Computed values

At the PBE0-D3(BJ)/SMD//B3LYP-D4 level, Si–O bond cleavage in Si(OH)₃-OHf(OH)₃ (hafnium silicate cluster model) by HF₂⁻ in aqueous solution (3 added explicit waters, c(etchant) = 1 mol/L, along the associative path) (remark: this method missed its lab check; the metal has fewer neighbors than in many solids, so may react far more easily than its film; the metal may hold too few waters; forms with a further bridge, which can be much lower, were left out) shows a Gibbs energy barrier at 25 °C (largest rise from the reactants or any minimum reached first) of 62.1 kJ/mol and a log10 of the Eyring rate per bond in s⁻¹ (25 °C, 1 mol/L of etchant) of 1.9.

According to PBE0-D3(BJ)/SMD//B3LYP-D4, the aqueous cleavage of the Si-H bond of SiH(SiH3)2-H (a cluster model of silicon) by HF with H3O⁺ (with 3 extra waters treated explicitly, 1 mol L⁻¹ preassembled etchant, direct pathway involving no adduct) (remark: this method missed its lab check) has a Gibbs energy barrier at 25 °C (largest rise from the reactants or any minimum reached first) of 99.1 kJ/mol and a log10 of the Eyring rate per bond in s⁻¹ (25 °C, 1 mol/L of preassociated etchant) of -4.6.

At the ωB97M-V/C-PCM//B3LYP-D4 level, the breaking of the Si-Ge bond in a cluster model of SiGe, Si(GeH₃)₂(OH)-GeH₃, on reaction with F⁻ in the aqueous phase (3 added explicit waters, c(etchant) = 1 mol/L, along the associative path) (remark: this method missed its lab check; ωB97M-V's barriers for Ge and SiGe are far above those from measured etch rates) shows a Gibbs energy barrier at 25 °C (largest rise from the reactants or any minimum reached first) of 35.1 kJ/mol and a log10 of the Eyring rate per bond in s⁻¹ (25 °C, 1 mol/L of etchant) of 6.7.

According to ωB97M-V/C-PCM//B3LYP-D4, the aqueous cleavage of the Si-O bond of Si(OSiH3)2(OH)-OSiH3 (a cluster model of SiO2) by acid hydrolysis with H3O⁺ (3 further explicit waters, etchant at 1 mol/L, associative path) (remark: this method missed its lab check; probably too high, as the hydronium must stay beside the bond) has a Gibbs energy barrier at 25 °C (largest rise from the reactants or any minimum reached first) of 95.2 kJ/mol and a log10 of the Eyring rate per bond in s⁻¹ (25 °C, 1 mol/L of etchant) of -3.9.

According to r2SCAN-D4/SMD//B3LYP-D4, Ge(GeH₃)₃-H oxidation at the Ge-H bond (Ge cluster model, oxidant: H₂O₂, solvent: water) (single-step oxidation in 1 M etchant, 3 extra water molecules treated explicitly) (remark: this method missed its lab check; B3LYP-D4 and ωB97M-V disagree, so the saddle may be misplaced; ωB97M-V's barriers for Ge and SiGe are far above those from measured etch rates) has a Gibbs energy barrier at 25 °C (largest rise from the reactants or any minimum reached first) of 79.2 kJ/mol and a log10 of the Eyring rate per bond in s⁻¹ (25 °C, 1 mol/L of etchant) of -1.1.

According to ωB97M-V/SMD//B3LYP-D4, Si–O bond cleavage in Si(OH)₃-OSi(OH)₃ (a cluster model of SiO₂) by H₂PO₄⁻ in aqueous solution (3 added explicit waters, c(etchant) = 1 mol/L, along the associative path) (remark: this method missed its lab check) has a Gibbs energy barrier at 25 °C (largest rise from the reactants or any minimum reached first) of 65.9 kJ/mol, a log10 of the Eyring rate per bond in s⁻¹ (25 °C, 1 mol/L of etchant) of 1.3 and a log10 of the second-order Eyring rate constant per bond in L mol⁻¹ s⁻¹ (25 °C, dilute limit) of 3.1.

At the r2SCAN-D4/SMD//B3LYP-D4 level, the splitting of the silicon–oxygen bond in SiF₃-OB(OH)₃⁻, a molecular model of borosilicate glass, on reaction with HF in water (3 added explicit waters, c(etchant) = 1 mol/L, along the associative path) (remark: this method missed its lab check) shows a Gibbs energy barrier at 25 °C (largest rise from the reactants or any minimum reached first) of 24.0 kJ/mol and a log10 of the Eyring rate per bond in s⁻¹ (25 °C, 1 mol/L of etchant) of 8.6.

At the PBE0-D3(BJ)/SMD//B3LYP-D4 level, the Si(OH)₂F-OSiH₃ + HF₂⁻ + NH₄⁺ reaction (aqueous, Si-O cleavage, SiO₂ cluster model) (associative reaction path, 1 M etchant as a preformed complex, 3 added explicit waters) (remark: this method missed its lab check) shows a Gibbs energy barrier at 25 °C (largest rise from the reactants or any minimum reached first) of 43.9 kJ/mol and a log10 of the Eyring rate per bond in s⁻¹ (25 °C, 1 mol/L of preassociated etchant) of 5.1.

According to PBE0-D3(BJ)/SMD//B3LYP-D4, Hf–O bond cleavage in Hf(OH)₂F-OHf(OH)₃ (a cluster model of HfO₂) by H₂O₂ in aqueous solution with the reagent's O–O bond left intact (pathway other than the lowest located, new ligand first coordinates at the metal center, 3 additional waters treated explicitly, 1 molar etchant) (remark: this method missed its lab check; rough, as a constrained structure stands in for a saddle; the metal has fewer neighbors than in many solids, so may react far more easily than its film; the metal may hold too few waters; ωB97M-V's barriers on metals are below measured ones; forms with a further bridge, which can be much lower, were left out) has a Gibbs energy barrier at 25 °C (largest rise from the reactants or any minimum reached first) of 51.4 kJ/mol.

At the LC-ωPBE-D3(BJ)/SMD//B3LYP-D4 level, Ge–Ge oxidation in Ge(GeH₃)₂(OH)–GeH₃ (Ge cluster model) by HO₂⁻(aq) (single-step oxidation in 1 M etchant, 3 extra water molecules treated explicitly) (remark: this method missed its lab check; ωB97M-V's barriers for Ge and SiGe are far above those from measured etch rates) shows a Gibbs energy barrier at 25 °C (largest rise from the reactants or any minimum reached first) of 106.0 kJ/mol and a log10 of the Eyring rate per bond in s⁻¹ (25 °C, 1 mol/L of etchant) of -5.8.

At the r2SCAN-D4/SMD//B3LYP-D4 level, the cleavage of the Ta–O bond by H₂SO₄ in water for the TaO(OH)₂-OTaO(OH)₂ cluster model of Ta₂O₅ (alternative to the lowest reaction path found, bond from metal to entering group formed first, 3 extra explicit waters, c(etchant) = 1 mol/L, etchant fragments already together) (remark: this method missed its lab check; rough, as a constrained structure stands in for a saddle; the metal has fewer neighbors than in many solids, so may react far more easily than its film; the metal may hold too few waters; ωB97M-V's barriers on metals are below measured ones; forms with a further bridge, which can be much lower, were left out) shows a Gibbs energy barrier at 25 °C (largest rise from the reactants or any minimum reached first) of 66.8 kJ/mol.

According to r2SCAN-D4/SMD//B3LYP-D4, the aqueous cleavage of the Si-O bond of Si(OH)3-OAs(OH)2 (a cluster model of arsenic-doped oxide) by HF with H3O⁺ (3 further explicit waters, etchant at 1 mol/L, its parts already together, an alternative to the lowest path found, associative path) (remark: this method missed its lab check) has a Gibbs energy barrier at 25 °C (largest rise from the reactants or any minimum reached first) of 46.4 kJ/mol.

At the r2SCAN-D4/SMD//B3LYP-D4 level, the GeH₂(SiH₃)-SiH₃ + OH⁻ + N(CH₃)₄⁺ reaction (aqueous, Ge-Si cleavage, SiGe cluster model) (with 3 extra waters treated explicitly, 1 mol L⁻¹ preassembled etchant, direct pathway involving no adduct) (remark: this method missed its lab check; ωB97M-V's barriers for Ge and SiGe are far above those from measured etch rates) shows a Gibbs energy barrier at 25 °C (largest rise from the reactants or any minimum reached first) of 117.7 kJ/mol and a log10 of the Eyring rate per bond in s⁻¹ (25 °C, 1 mol/L of preassociated etchant) of -7.8.

At the r2SCAN-D4/SMD//B3LYP-D4 level, the attack of H₂SO₄(aq) that breaks the Si–N bond of SiF₃-N(SiH₃)₂ (a cluster representing silicon nitride) (associative reaction path, 1 M etchant as a preformed complex, 3 added explicit waters) (remark: this method missed its lab check; ωB97M-V's Si-N barriers are far below those from measured etch rates) shows a Gibbs energy barrier at 25 °C (largest rise from the reactants or any minimum reached first) of 51.0 kJ/mol and a log10 of the Eyring rate per bond in s⁻¹ (25 °C, 1 mol/L of preassociated etchant) of 3.9.

At the ωB97M-V/SMD//B3LYP-D4 level, the scission by HF(aq) with HCl(aq) of the Si–N bond in the SiF₃-NHSiH₃ cluster model of SiN_x (associative reaction path, 1 M etchant as a preformed complex, 3 added explicit waters) (remark: this method missed its lab check; ωB97M-V's Si-N barriers are far below those from measured etch rates) shows a Gibbs energy barrier at 25 °C (largest rise from the reactants or any minimum reached first) of 61.7 kJ/mol and a log10 of the Eyring rate per bond in s⁻¹ (25 °C, 1 mol/L of preassociated etchant) of 2.0.

At the LC-ωPBE-D3(BJ)/SMD//B3LYP-D4 level, the aqueous cleavage of the Si-N bond of Si(NH2)3-NHSiH3 (a cluster model of silicon nitride) by H2SO4 (3 further explicit waters, etchant at 1 mol/L, its parts already together, associative path) (remark: this method missed its lab check; probably overstates the barrier, as another protonated group would leave first; ωB97M-V's Si-N barriers are far below those from measured etch rates) shows a Gibbs energy barrier at 25 °C (largest rise from the reactants or any minimum reached first) of 62.1 kJ/mol and a log10 of the Eyring rate per bond in s⁻¹ (25 °C, 1 mol/L of preassociated etchant) of 1.9.

At the ωB97M-V/C-PCM//B3LYP-D4 level, hydrolytic Si–O bond scission by H₃O⁺ in aqueous acid for silicon oxynitride modeled as the Si(OSiH₃)₂(NH₂)-OSiH₃ cluster (3 added explicit waters, c(etchant) = 1 mol/L, along the associative path) (remark: this method missed its lab check) shows a Gibbs energy barrier at 25 °C (largest rise from the reactants or any minimum reached first) of 22.5 kJ/mol and a log10 of the Eyring rate per bond in s⁻¹ (25 °C, 1 mol/L of etchant) of 8.9.

According to ωB97M-V/C-PCM//B3LYP-D4, the aqueous cleavage of the Si-Si bond of Si(OH)3-SiH3 (a cluster model of silicon) by HF2⁻ (6 further explicit waters, etchant at 1 mol/L, an alternative to the lowest path found, associative path) (remark: this method missed its lab check) has a Gibbs energy barrier at 25 °C (largest rise from the reactants or any minimum reached first) of 69.6 kJ/mol.

At the r2SCAN-D4/SMD//B3LYP-D4 level, HF-induced Si–O scission of Si(NHSiH₃)₂(OH)-OSiH₃ (SiON cluster model) in water (3 added explicit waters, c(etchant) = 1 mol/L, along the associative path) (remark: this method missed its lab check) shows a Gibbs energy barrier at 25 °C (largest rise from the reactants or any minimum reached first) of 50.3 kJ/mol and a log10 of the Eyring rate per bond in s⁻¹ (25 °C, 1 mol/L of etchant) of 4.0.

At the LC-ωPBE-D3(BJ)/SMD//B3LYP-D4 level, HCl-mediated Sn–O bond scission in aqueous Sn(CH₃)(OH)₂-OSn(OH)₂CH₃ (a molecular model of a tin-oxo photoresist) (explicit solvation by 3 extra waters, 1 molar etchant in preassociated form, bond from metal to entering group formed first) (remark: this method missed its lab check; the metal has fewer neighbors than in many solids, so may react far more easily than its film; the metal may hold too few waters; ωB97M-V's barriers on metals are below measured ones; forms with a further bridge, which can be much lower, were left out) shows a Gibbs energy barrier at 25 °C (largest rise from the reactants or any minimum reached first) of 27.9 kJ/mol and a log10 of the Eyring rate per bond in s⁻¹ (25 °C, 1 mol/L of preassociated etchant) of 7.9.

At the r2SCAN-D4/SMD//B3LYP-D4 level, Si–C bond cleavage by HF in the low-k organosilicate cluster model Si(OSiH₃)(OH)₂-CH₃ in aqueous solution (associative alternative to the lowest reaction path identified, at 1 M etchant with 3 more explicit waters) (remark: this method missed its lab check) shows a Gibbs energy barrier at 25 °C (largest rise from the reactants or any minimum reached first) of 147.6 kJ/mol.

According to r2SCAN-D4/SMD//B3LYP-D4, H₃PO₄ attack in water that cleaves the Si–N bond at the Si(NH₂)-NH corner of a Si₄(NH)₆ cage (a model of silicon nitride with the other corners H-capped) (associative alternative to the lowest reaction path identified, at 1 M etchant with 3 more explicit waters) (remark: this method missed its lab check; ωB97M-V's Si-N barriers are far below those from measured etch rates) has a Gibbs energy barrier at 25 °C (largest rise from the reactants or any minimum reached first) of 27.5 kJ/mol.

At the PBE0-D3(BJ)/SMD//B3LYP-D4 level, the aqueous cleavage of the Si-O bond of Si(OSiH3)(OH)2-OSiH3 (a cluster model of SiO2) by water (helped by NH4⁺) (3 added explicit waters, c(etchant) = 1 mol/L, along the associative path) (remark: this method missed its lab check) shows a Gibbs energy barrier at 25 °C (largest rise from the reactants or any minimum reached first) of 89.4 kJ/mol and a log10 of the Eyring rate per bond in s⁻¹ (25 °C, 1 mol/L of etchant) of -2.9.

According to ωB97M-V/SMD//B3LYP-D4, the aqueous cleavage of the Ge-Te bond of GeH2(OH)-TeGeH3 (a cluster model of GeTe) by HF (3 further explicit waters, etchant at 1 mol/L, an alternative to the lowest path found, associative path) (remark: this method missed its lab check) has a Gibbs energy barrier at 25 °C (largest rise from the reactants or any minimum reached first) of 67.8 kJ/mol.